| crystal | symmetry | system | method | longest Li bond length in the first coordination shell [angstrom] | relative volume change [%] |
|---|---|---|---|---|---|
| Li2P3 | C2/m | under an applied pressure of 1.5 GPa | PBE+D3(BJ) | 2.510 | -3.162 |